DFT results

Task: estimate the LAK result for tetragonal Ca2TiSiO6 (P4/mmm) (+0.5% [110] uniaxial strain) (remark: doubtful).
Answer: hole eff. mass (directional harmonic avg.) 1.144 m_0

Task: estimate the PBEsol result for triclinic Ga8SnGeO16 (P-1) ((010) in-plane biaxial strain of -2%) (remark: doubtful).
Answer: hole eff. mass (directional harmonic avg.) 3.046 m_0

Q: What does r2SCAN+rVV10 give for GeBiSbTe4 (R-3m) (+2% uniaxial strain along [1-100])?
A: The hole eff. mass (directional harmonic avg.) is 0.080 m_0.

Q: What does PBEsol give for monoclinic Ga4Al2P5As (Cm) ((001) in-plane biaxial strain of +1%)?
A: The hole eff. mass (directional harmonic avg.) is 0.285 m_0, the E_strain is 1.824 meV atom⁻¹ and the avg. in-plane stress (+ = tension) is 1.487 GPa.

Task: estimate the PBEsol result for orthorhombic neodymium oxide bromide (Cmme) (uniaxially strained by +1.5% along [100], zero transverse strain) (remark: doubtful: the gap is so narrow that the bands may be inverted).
Answer: hole eff. mass (directional harmonic avg.) 8.486 m_0

Task: estimate the SCAN result for monoclinic Sc3Ga2Al3N8 (Pm) (remark: doubtful).
Answer: hole eff. mass (directional harmonic avg.) 4.351 m_0

Task: estimate the PW91 result for rhombohedral Li2BiNbO6 (R-3).
Answer: hole eff. mass (directional harmonic avg.) 2.146 m_0

Q: What does PBE+D3 give for monoclinic SiGe5N8 (Pm) ((001) in-plane biaxial strain of +2.4%)?
A: The hole eff. mass (directional harmonic avg.) is 1.432 m_0.

Task: estimate the PBE result for Ba2ZrTiO6 (Amm2) (remark: doubtful).
Answer: hole eff. mass (directional harmonic avg.) 1.465 m_0

Q: What does r2SCAN+D3(BJ) give for hexagonal MgZnO2 (P-6m2) ((10-10) in-plane biaxial strain of -1.5%)?
A: The hole eff. mass (directional harmonic avg.) is 1.012 m_0, the E_strain is 3.059 meV atom⁻¹ and the avg. in-plane stress (+ = tension) is -2.783 GPa.

Task: estimate the mBJ result for tetragonal Lu2CH2 (I-4m2) (at the lattice parameters of Y2CH2).
Answer: hole eff. mass (directional harmonic avg.) 0.633 m_0

Q: What does PBE+D3 give for 3C-carborundum ((111) in-plane biaxial strain of +1.5%)?
A: The hole eff. mass (directional harmonic avg.) is 0.500 m_0, the E_strain is 7.531 meV atom⁻¹ and the avg. in-plane stress (+ = tension) is 8.266 GPa.
In experiments on unstrained SiC (3C, F-43m), the hole mass is 0.45 m_e.

Q: What does PBEsol give for Pb2HfTiO6 (Pmm2) (+2% uniaxial strain along [010], other dimensions held) (remark: doubtful)?
A: The hole eff. mass (directional harmonic avg.) is 0.534 m_0.

Q: What does vdW-DF give for TiO2 (I41/amd) (on the lattice of HfO2) (remark: doubtful)?
A: The hole eff. mass (directional harmonic avg.) is 1.183 m_0.
Experimentally, unstrained TiO2 (anatase, I41/amd) has a hole mass of 0.8 m_e (298 K).

Task: estimate the r2SCAN+rVV10 result for tetragonal CsKY2Cd2N4 (I-42m) ((001) in-plane biaxial strain of -0.8%).
Answer: hole eff. mass (directional harmonic avg.) 1.605 m_0

Q: What does LDA give for tetragonal WMoO6 (P4cc) ((001) in-plane biaxial strain of -2.25%) (remark: doubtful)?
A: The hole eff. mass (directional harmonic avg.) is 0.956 m_0.

Task: estimate the r2SCAN+D3(BJ) result for Mo4Se3S5 (Cm) (-2.4% biaxial strain in the (100) plane).
Answer: hole eff. mass (directional harmonic avg.) 0.966 m_0, E_strain 19.38 meV atom⁻¹ and avg. in-plane stress (+ = tension) -6.911 GPa

Q: What does LDA give for hexagonal NaZnCO3F (P-6m2) (under 4 GPa) (remark: doubtful)?
A: The hole eff. mass (directional harmonic avg.) is 2.463 m_0.

Q: What does PBE give for In2Al3As5 (C2) (+2% biaxial strain in the (001) plane)?
A: The hole eff. mass (directional harmonic avg.) is 0.110 m_0, the E_strain is 6.735 meV atom⁻¹ and the avg. in-plane stress (+ = tension) is 2.059 GPa.

Q: What does PBEsol give for trigonal MgCdSSe (P3m1) (+3.6% [11-20] uniaxial strain)?
A: The hole eff. mass (directional harmonic avg.) is 0.464 m_0, the E_strain is 4.249 meV atom⁻¹ and the σ (uniaxial, tension positive) is 1.520 GPa.

Q: What does PBEsol give for monoclinic zinc tungsten oxide (P2/c) (remark: doubtful)?
A: The hole eff. mass (directional harmonic avg.) is 2.140 m_0.

Q: What does r2SCAN+rVV10 give for orthorhombic Cd3MnTe4 (Pmm2) ((001) in-plane biaxial strain of +4.5%)?
A: The hole eff. mass (directional harmonic avg.) is 0.290 m_0 and the highest spin moment of any atom is 4.427 μB.

Q: What does PBEsol give for Zn4S3Se (P3m1) (-2% uniaxial strain along [11-20])?
A: The hole eff. mass (directional harmonic avg.) is 0.365 m_0, the E_strain is 2.429 meV atom⁻¹ and the σ (uniaxial, tension positive) is -1.850 GPa.

Task: estimate the GFN1-xTB (tight binding) result for monoclinic Mo4Se7Te (Pm) ((001) in-plane biaxial strain of +3%) (remark: doubtful: it relaxed to a cell whose proportions differ from the given one's by over 8%).
Answer: hole eff. mass (directional harmonic avg.) 0.523 m_0, E_strain 15.57 meV atom⁻¹ and avg. in-plane stress (+ = tension) 3.943 GPa